crystal & symmetry & theory & E_form [eV atom⁻¹] \\
\hline
cubic potassium uranium bromide K₂UBr₆ & Fm-3m & DFT-PBEsol & -1.60 \\
tetragonal zirconium nickel zinc silicide ZrNiZnSi₂ & I-4m2 & DFT (r2SCAN) & -0.56 \\